DFT results

formula; case; method; remark; Em(Ru_Rh–V_Rh) along [-101] [eV]; Em(Ru_Rh–V_Rh) along [1-21] [eV]
lateral Ru transport along the coincidence interface of the (111) face of Rh with the Si-terminated (111) face of 3C-SiC; surface cell ratio 4:3, misorientation 30°, ε1 = 0.7% and ε2 = 0.7% in SiC; r²SCAN; "this method missed its lab check; an idealized interface"; 2.04; 2.04